- La2YRh in Pnma: r2SCAN resistivity times mean free path along worst axis 35.3 ×10⁻¹⁶ Ω m², spin polarisation of current 3 %
- Ba$_6$RhN$_2$Br$_3$ in C2/m: r2SCAN+rVV10 mean Bader basin volume (Ba) 28.0 Å³, mean Bader basin volume (Rh) 35.1 Å³, mean Bader basin volume (N) 21.6 Å³, mean Bader basin volume (Br) 39.4 Å³